Calculated properties

1. monoclinic HfO2 (space group P21/c), Mg on Hf's site next to Si on Hf's site, charge -2, C1 symmetry, local vibrational mode: the 2nd highest of 2, mainly a stretch of O-Si: PBEsol at r2SCAN's lattice (remark: its lab check passed, but had no case like this; may lie within the host's longitudinal optical band) harmonic vibrational frequency 833 cm-1
2. clean W(110) surface, surface W atom (bonded to H and 10 W, and to N of the adsorbate; 0.1 Å above the adsorbate-free surface's top heavy atom) beside reacted NH2 (split into NH (on W) and H (on W)), θ = 0.88 nm⁻²: r2SCAN+rVV10 (remark: other products may be lower) r(W-H) 1.91 Å, d_min(W–W) 2.72 Å, largest bonded W–W distance 3.18 Å, surface–adsorbate W–N bond length 2.13 Å
3. dried non-crystalline SiO2 with strained, surface-exposed Si and free OH at an areal density of 1.4 nm⁻², surface Si atom (bonded to 3 O, and to O of the adsorbate; 1.3 Å below the adsorbate-free surface's top heavy atom) beside reacted MoOCl4 (inserted into a surface Si-O bond), θ = 0.69 nm⁻²: HSE06 ΔSCF on r2SCAN+rVV10 geometries (remark: its lab check passed, but had no case like this; one small patch, and a learned potential made the glass; the surface is metastable, as it has a lower form; other products may be lower) Si 2p3/2 BE (vs. E_vac of the adsorbate-free surface, one-point calibration to experiment) 109.17 eV, Si 2p3/2 binding energy shift relative to the substrate peak 0.32 eV
4. gas-phase ion-pair formation e⁻ + Ru(MeCp)(dmpd) → Ru(dmpd)⁺ + MeCp⁻ + e⁻, dmpd: 2,4-dimethylpentadienyl: ωB97M-V//ωB97X-D3(BJ) (remark: not checked against measurements) 0 K thermochemical threshold energy 9.32 eV
5. free pair of neutral aluminum and palladium atoms, lowest-energy spin-unrestricted solution found: scalar-relativistic r2SCAN ⟨S^2⟩ at 1.8 Å separation 0.76, ⟨S^2⟩ at 2 Å separation 0.76
6. free-standing (010) slab of monoclinic (P21/c) ZrO2 with 6 cation layers, 1 HCl(ads) per side per cell, cell area 27 Å²: one-shot HSE06 on r2SCAN+rVV10 orbitals and geometries (remark: not checked against measurements; sensitive to the arrangement of H) IP − IP_bare (each from the bulk valence band edge and averaged over both faces) 0.29 eV
7. the reaction cyclo[C(CH2)CCHCHCH]* → cyclo[C(CH)CCHCHCH]* + H* on Si-terminated PtSi(011) (axes b < a < c): harmonic transition-state theory on rev-vdW-DF2 (remark: this method missed its lab check on barriers) decadic logarithm of the forward rate coefficient in s⁻¹ at 200 °C 0.6, decadic logarithm of the forward rate coefficient in s⁻¹ at 300 °C 2.8, decadic logarithm of the forward rate coefficient in s⁻¹ at 400 °C 4.4, log10 k_b (s⁻¹ per site, unit coverages) at 300 °C 1.0
8. H/Si(110) (1 H on each first-layer Si), reaction Si2H6 → SiH2(SiH3)* + H* (opening one of the surface's Si-Si bonds), slab cell with a surface area of 1.25 nm²: rev-vdW-DF2//r2SCAN+rVV10 (remark: r2SCAN+rVV10 missed its lab check on barriers) surface reaction barrier starting from the adsorbed state 2.43 eV, apparent activation energy relative to the separated reactants 2.18 eV
9. (NH2 + H)/AlN(10-10) (one Al-NH2 bond per top Al, one N-H bond per top N), Cl atom (in AlCl2; bonded to Al; accepting 3 H bonds from N; one of 2 alike) of the adsorbed product of the step N-H* + AlCl3 → N-AlCl2* + HCl, θ = 1.08 nm⁻²: r2SCAN ΔSCF on r2SCAN+rVV10 geometries (remark: its lab check passed, but had no case like this; the product may have lower forms) Cl 2p3/2 BE (vs. E_vac of the adsorbate-free surface, one-point calibration to experiment) 203.53 eV
10. Rh (space group Fm-3m), interstitial P, most stable site, P next to 6 Rh, P taken from P2 gas: RPBE on rescaled r2SCAN geometries (remark: not checked against measurements) dissolution energy neglecting zero-point vibrations -0.15 eV, ZPE-corrected solution energy (ZPE from r2SCAN) -0.09 eV
11. rutile TiO2 with 2 Ga for Ti and 2 Ta for Ti in 8 formula units, lowest arrangement found, stress-free, space group Cm: r2SCAN+rVV10 (remark: not checked against measurements) Ti-site ECoN 5.8, maximum Ti displacement from the ideal position 0.14 Å, average Ga–ligand bond length 1.983 Å, shortest Ga–ligand distance 1.941 Å, Ga-site ECoN 5.9, maximum Ga displacement from the ideal position 0.05 Å
12. sandwich of non-crystalline Al2O3 between molybdenum (110) slabs enriched in oxygen by 6.2 atoms per nm², Mo atom (bonded to 2 O at 2.06 to 2.23 Å and 7 Mo at 2.60 to 3.25 Å; 2.9 Å from the defect's centre; in the electrode's outer plane) at a Mo vacancy (0.3 Å outside the electrode's outer plane) in a stack: r2SCAN ΔSCF (remark: atoms' shifts narrowly missed their lab check; one small model of the interface; the stack has a lower, rebuilt form) Mo 3d5/2 core-electron binding energy (CEBE) from the Fermi level, with one-line calibration to experiment 228.13 eV, Mo 3d CLS vs. the average BE in the defect-free electrode interior 0.06 eV
13. amorphous In-Ga-Zn oxide (In:Ga:Zn = 2:2:1), O atom (bonded to 2 In and 1 Zn; 2.39 Å from the defect) at interstitial H (charge +1; as a hydroxyl; nearest metals Ga at 2.4 Å, In at 2.6 Å, In at 2.7 Å, In at 3.0 Å and Ga at 3.3 Å): HSE06 on r2SCAN geometries (remark: such values missed their lab check; a learned potential made the glass; includes a lasting rearrangement of the glass) ¹⁷O quadrupolar coupling constant C_Q 6.29 MHz
14. an isolated pair of neutral Tc and Au atoms, lowest electronic state found, spin-unrestricted: scalar-relativistic r2SCAN twice the total spin projection (2S_z) at 0.4 Å 4, twice the total spin projection (2S_z) at 0.45 Å 4, twice the total spin projection (2S_z) at 0.5 Å 2, twice the total spin projection (2S_z) at 0.6 Å 2, twice the total spin projection (2S_z) at 0.7 Å 2, twice the total spin projection (2S_z) at 0.8 Å 4
15. amorphous In-Ga oxide (In:Ga = 1:5), O atom (neighbours Ga at 1.82 Å (which has 3 O), In at 2.14 Å (5 O), In at 2.20 Å (5 O), Ga at 2.34 Å (5 O); 3.16 Å from the defect) at an O vacancy (charge +1; the missing O was bonded to 1 In and 2 Ga; nearest metals Ga at 1.7 Å, In at 1.9 Å, Ga at 2.3 Å, Ga at 3.2 Å and Ga at 3.4 Å): LAK on r2SCAN geometries (remark: not checked against measurements; a learned potential made the glass; this form is never the stable one in HSE06) ¹⁷O isotropic hfcc -39.5 MHz, smallest-magnitude ¹⁷O A-tensor principal component -27.9 MHz, ¹⁷O hyperfine tensor eigenvalue of second-largest magnitude -28.1 MHz, principal ¹⁷O hyperfine coupling constant of largest magnitude -62.4 MHz
16. gas-phase dissociative electron attachment e⁻ + Si(tBu)F2 → SiF2 + tBu⁻: r2SCAN-D4//ωB97X-D3(BJ) (remark: not checked against measurements) 0 K thermochemical threshold energy 1.70 eV
17. dissociation of adsorbed 1,3-cyclohexadiene into adsorbed cyclo[CH2CHCHCHCHCH] and adsorbed H on Co(0001), chd: 1,3-cyclohexadiene: optB88-vdW//rev-vdW-DF2 (remark: the same calculation in rev-vdW-DF2 missed its lab check) activation energy from the adsorbed reactant 0.20 eV, transition-state energy referenced to the vapor-phase reactant -1.40 eV
18. GaN(10-10) passivated with a single OH on every outermost Ga and a single H on every outermost N, etch step *Ga + *OH + HF(g) → *Ga-F + H2O(g) (HF turning OH into H2O), 0.99 nm² slab model: HSE06-D3(BJ)//r2SCAN+rVV10 (remark: not checked against measurements) E_act (adsorbed reactants → TS) 0.27 eV, E_TS (relative to separated reactants) -0.51 eV, backward barrier from the surface-bound products 0.11 eV, effective activation energy E_a,eff (largest rise from any state to any subsequent state, desorption included) 0.58 eV
19. clean (100)-oriented MgO surface, surface O atom (bonded to 4 Mg, and to Zr of the adsorbate; 0.6 Å above the adsorbate-free surface's top heavy atom) beside intact adsorbed ZrCp(NMe2)3, θ = 0.71 nm⁻²: r2SCAN on r2SCAN+rVV10 geometries (remark: a bond of the surface opens) ground-state partial charge on O from Bader analysis -1.58 e, O Bader charge (core-hole state, incl. hole charge) -0.94 e
20. the aqueous cleavage of the Si-H bond of SiH2(GeH3)-H (a cluster model of SiGe) by F⁻, 3 further explicit waters, etchant at 1 mol/L, associative path: ωB97M-V/SMD//B3LYP-D4 (remark: this method missed its lab check) Gibbs free energy of the reactant complex relative to the separated reactants at 25 °C 34.2 kJ/mol, ΔG of TS1 for Si-F bond formation at 25 °C with respect to the separate reactants 55.0 kJ/mol, relative Gibbs energy of the intermediate adduct (25 °C, separated reactants taken as zero) 45.3 kJ/mol, Gibbs free energy of TS2 (Si–H bond cleavage with H transfer) relative to the separated reactants at 25 °C 115.9 kJ/mol, ΔG(separated reactants → product complex) at 25 °C -22.6 kJ/mol
21. Mo_Co defect 3.0 Å beneath the Co/Si-terminated (100) surface of CoSi: r2SCAN+rVV10 on rescaled rev-vdW-DF2 geometries (remark: the same calculation in rev-vdW-DF2 missed its lab check on pure metals; the slab may have a lower magnetic state; the clean slab may be magnetic) formation energy of substitutional Mo on the Co site, referenced to solid Mo and ferromagnetic solid Co 1.73 eV
22. a-InGaZnO4 model prepared by cooling at 3 K/ps, hydroxyl's H at an O vacancy holding two H (charge +2): LAK on r2SCAN geometries (remark: such values missed their lab check, which had only other elements; a learned potential made the glass; some sites include a lasting rearrangement of the glass) arithmetic mean of the ²H C_Q magnitudes at 7 sites 0.250 MHz, min. absolute ²H QCC (C_Q, 7 sites) 0.193 MHz, maximum magnitude of the ²H quadrupolar coupling constant C_Q over 7 sites 0.296 MHz, 1σ spread in the magnitude of C_Q(²H) across 7 sites 0.034 MHz
23. H loss from adsorbed SiHN(C(CH3)(NCH(CH3)2))(CH(CH3)2) to give SiN(C(CH3)(NCH(CH3)2))(CH(CH3)2)* and H* on the Si termination of NiSi2(111): rev-vdW-DF2 (remark: this method missed its lab check) activation energy from the adsorbed reactant 0.42 eV
24. Ni5 P2 (space group P63cm, #185): rev-vdW-DF2 (remark: not checked against measurements; has imaginary modes) enthalpy of formation at 298 K from solid Ni and black phosphorus (harmonic approximation) -0.455 eV atom⁻¹
25. SiHF adsorbed on RhSi(011) (MnP type, b < a < c setting) with Si termination: RPBE//rev-vdW-DF2 (remark: the same calculation in rev-vdW-DF2 missed its lab check) ΔE_f (vs. HF(g), SiH4(g), H2(g)) -1.61 eV
26. gaseous Nb(NH2)3⁻, quartet, anion of: triamidoniobium: PBE0-D3(BJ)//ωB97X-D3(BJ) (remark: a ground state's spin is unsure) electronic spin-state splitting E_doublet − E_quartet 0.06 eV
27. aqueous reaction CH3C(O)OOH + H14F2Si10 (SMILES F[Si]1(F)[SiH]2[SiH2][SiH]3[SiH2][SiH]([SiH2]2)[SiH2][SiH]1[SiH2]3) → CH3COOH + H14F2OSi10 (SMILES F[Si]1(F)O[SiH]2[SiH2][SiH]3[SiH2][SiH]([SiH2]2)[SiH2][SiH]1[SiH2]3), solutes in molecular (undissociated) form, 1 M in pure water, implicit solvation only: ωB97M-V/SMD//B3LYP-D4 (remark: checked against only a few measurements) change in Gibbs energy on reaction at 25 °C -522.3 kJ/mol, ΔE_rxn (electronic) -530.0 kJ/mol
28. gas-phase reaction Si(CH3)3(OCH3) + SiF(OH)(OSiH3)2 → Si(CH3)3(OSiF(OSiH3)2) + CH3OH, second reactant: a molecular model of a silanol beside a fluoride; surface modeled: silica: PBE0-D3(BJ)//ωB97X-D3(BJ) (remark: not checked against measurements) Δ‡H at 298 K (singlet PES, referenced to separated reactants) 84.4 kJ/mol
29. O vacancy occupied by a single H atom in amorphous In-Ga-Zn-O (In:Ga:Zn = 2:1:2): DFT-r2SCAN (remark: a learned potential made the glass; not checked against measurements) site-to-site standard deviation of the H incorporation energy into the vacancy from H2 gas, per H, q = 0 (empty) and q = +1 (filled), E_F at the CBM 0.23 eV, site-to-site standard deviation of the H incorporation energy into the vacancy from H2 gas, per H, q = +2 (empty) and q = +1 (filled), E_F at the CBM 0.54 eV
30. bare RuAl(110), Cl atom (bonded to B, and to Ru of the surface; one of 2 alike) of intact adsorbed BCl3, coverage 1.00 per nm²: r2SCAN ΔSCF on r2SCAN+rVV10 geometries (remark: not checked against measurements; at best metastable, as a reacted form is lower) ΔE_B(Cl 2p3/2) relative to B-bonded Cl in BCl3 gas with the surface's pre-adsorption work function added -1.37 eV, initial-state term of ΔE_B(Cl 2p3/2) relative to Cl attached to B in BCl3 gas, after adding the work function Φ of the adsorbate-free surface 1.44 eV, core-hole screening part of the Cl 2p3/2 CLS relative to Cl bonded to B in an isolated BCl3 molecule, with the pre-adsorption surface work function added to the binding energy -2.81 eV
31. amorphous MgSiO3, reaction Si-O + NH3 → Si-NH2 + H-O of one molecule with one Si-O bond, at one 1.62 Å bond picked as typical, with the attacked Si bonded to 4 O, and the leaving O to 1 Si and 3 Mg at angles of 80°, 128° and 139° to the bond: transition-state theory on r2SCAN+rVV10 (remark: not checked against measurements; a learned potential made the glass; other bonds change too; the search is unsure in glasses with a metal; the highest of 3 saddles; includes the molecule's move from another atom, where it may react more easily; no tunnelling or back reaction) base-10 logarithm of the unimolecular rate constant in s⁻¹ for reaction of the pre-reactive complex at 400 °C 1.2, base-10 logarithm of the unimolecular rate constant in s⁻¹ for reaction of the pre-reactive complex at 900 °C 6.2
32. bare (0001) surface of α-Al2O3, ordered monolayer of C6H6O (R-OH → RO* + H*, R = phenyl, H* on a surface anion), Γ = 5.11 molecules nm⁻², 2/cell: rev-vdW-DF2 (remark: this kind of calculation missed its lab check; such changes were mostly too negative) work function change upon coating (vacuum level shift, no band bending) 1.49 eV